## α-cristobalite SiO2(101) with single silanols (one OH per surface Si) at 4.9 per nm², reaction O-Co(iPr-amd)* + NH3 → O-Co(NH2)* + HiPr-amd (co-reactant's ligand exchange; following O-H* + Co(iPr-amd)2 → O-Co(iPr-amd)* + HiPr-amd; the grafted Co is bonded to one O and one OH of the surface; iPr-amd = N,N'-diisopropylacetamidinato), surface cell area 1.63 nm²
transition-state theory on HSE06-D3(BJ)//r2SCAN+rVV10 results
remark: r2SCAN+rVV10 missed its lab check on barriers; a barrierless path may exist; the products lie above the transition state; the reference surface isn't in its lowest form; the reference surface relaxed to a lower form
log10 of the rate constant of crossing the barrier in s⁻¹ (from the adsorbed state, 400 °C): 8.2